{"formula": "Al-decorated Σ5 (310)[001] symmetric tilt grain boundary in bcc Mo", "case": "substitutional at Mo site, 1.27 solute atoms/nm²", "xc": "LAK + Landauer transport", "remark": "the same calculation in r2SCAN missed its lab check on pure metals' clean boundaries; may not be converged", "specific resistance added to the clean boundary's [fΩ m²]": 0.158, "specific resistance [fΩ m²]": 0.861, "mean electron reflection probability [%]": 50.5, "Landauer conductance per area [×10¹⁵ S/m²]": 0.5858}
{"formula": "interstitial O at the asymmetric 35.4° grain boundary (1 -4 1)/(-11 -4 5) (Σ27) in fcc Cu", "case": "site ranked 2 of 91 from the most stable by a learned potential, 1.23 solute atoms per nm²", "xc": "PBEsol + Landauer transport", "remark": "the same calculation in r2SCAN missed its lab check on pure metals' clean boundaries", "specific resistance added to the clean boundary's [fΩ m²]": 0.126, "specific resistance [fΩ m²]": 0.294, "mean electron reflection probability [%]": 25.0, "Landauer conductance per area [×10¹⁵ S/m²]": 0.8504}